First-principles data

- monoclinic HfO2 [P21/c], Ca on Hf's site next to interstitial Li, charge 0, spin 1/2, about C1 symmetry, nucleus: O with 2 Hf at 2.07 to 2.12 Å, 1 O at 2.29 Å and 1 Ca at 2.36 Å, with the most spin: r2SCAN on HSE06 geometries (remark: this charge is never the stable one; in a test radical the isotropic part was over 25% off the all-electron value) isotropic ¹⁷O HFCC -85.4 MHz, ¹⁷O anisotropic HFCC A$_{aniso}$ (A∥ = A$_{iso}$ + 2A_aniso) -83.1 MHz
- theta-Al2O3 [C2/m], F on O's site next to interstitial H, charge -1, spin 1/2, on the O site with 3 Al at a mean 1.83 Å, about C1 symmetry, nucleus: O with 3 Al at 1.78 to 1.85 Å, 3.37 Å from the atom with the most spin: r2SCAN on HSE06 geometries (remark: this charge is never the stable one; in a test radical the isotropic part was over 25% off the all-electron value) isotropic ¹⁷O HFCC -81.3 MHz, ¹⁷O anisotropic HFCC A$_{aniso}$ (A∥ = A$_{iso}$ + 2A_aniso) -5.25 MHz
- monoclinic zirconium dioxide [#14], Mo incorporated on the Zr sublattice (MoZr), charge -1, spin 3/2, about C1 symmetry, nucleus: O with 2 Zr at 2.04 to 2.12 Å and 1 Mo at 2.12 Å, 2.12 Å from the atom with the most spin: DD-PBE0 on HSE06 geometries isotropic ¹⁷O HFCC 2.26 MHz, ¹⁷O anisotropic HFCC A$_{aniso}$ (A∥ = A$_{iso}$ + 2A_aniso) 1.22 MHz, ¹⁷O quadrupole coupling constant -2.06 MHz, integrated spin magnetization in the atom's Voronoi volume 0.067 electrons
- rutile GeO2 [P42/mnm], Cr on Ge's site, charge +1, spin 1/2, about D2h symmetry, nucleus: O with 1 Cr at 1.84 Å and 2 Ge at 1.90 to 1.96 Å, 1.84 Å from the atom with the most spin, mean of 4 alike: hybrid DFT (HSE06) isotropic ¹⁷O HFCC 9.43 MHz, ¹⁷O anisotropic HFCC A$_{aniso}$ (A∥ = A$_{iso}$ + 2A_aniso) 11.0 MHz, ¹⁷O quadrupole coupling constant 3.63 MHz, quadrupole asymmetry parameter 0.19, integrated spin magnetization in the atom's Voronoi volume -0.060 electrons, site-projected net spin of s character (PAW sphere) -0.002 electrons
- B4 zinc(II) oxide, Bi incorporated on the Zn sublattice (BiZn), charge +2, spin 1/2, about C3v symmetry, nucleus: O with 4 Zn at 1.93 to 1.98 Å, 5.3 Å from the atom with the most spin, mean of 3 alike: PBEsol on HSE06 geometries (remark: another electronic state than HSE06's; not a gapped ground state in this method) isotropic ¹⁷O HFCC -3.49 MHz, ¹⁷O anisotropic HFCC A$_{aniso}$ (A∥ = A$_{iso}$ + 2A_aniso) -0.21 MHz, ¹⁷O quadrupole coupling constant -0.32 MHz, integrated spin magnetization in the atom's Voronoi volume 0.008 electrons
- ordered Hf$_{0.5}$Zr$_{0.5}$O$_2$ [#7], N–Ga defect pair (NO–GaHf), polar orthorhombic phase, Hf and Zr in alternate (001) planes, charge +3, spin 1/2, on the O site with 1 Hf and 2 Zr at a mean 2.11 Å, about C1 symmetry, nucleus: O with 2 Zr at 2.05 to 2.17 Å and 1 Hf at 2.12 Å, 3.92 Å from the atom with the most spin: hybrid DFT (HSE06) isotropic ¹⁷O HFCC -1.74 MHz, ¹⁷O anisotropic HFCC A$_{aniso}$ (A∥ = A$_{iso}$ + 2A_aniso) -0.98 MHz, ¹⁷O quadrupole coupling constant 2.14 MHz, quadrupole asymmetry parameter 0.41, integrated spin magnetization in the atom's Voronoi volume 0.005 electrons, l = 1 component of the spin population in the atom's PAW sphere 0.004 electrons
- magnesia [#225], Ti–Ga defect pair (TiMg–GaMg), charge 0, spin 1/2, about C2v symmetry, nucleus: O with 5 Mg at 2.10 to 2.14 Å and 1 Ti at 2.11 Å, 2.11 Å from the atom with the most spin, mean of 2 alike: DD-PBE0 on HSE06 geometries (remark: this charge is never the stable one) isotropic ¹⁷O HFCC -1.06 MHz, ¹⁷O anisotropic HFCC A$_{aniso}$ (A∥ = A$_{iso}$ + 2A_aniso) -4.21 MHz, ¹⁷O quadrupole coupling constant 1.06 MHz, integrated spin magnetization in the atom's Voronoi volume 0.029 electrons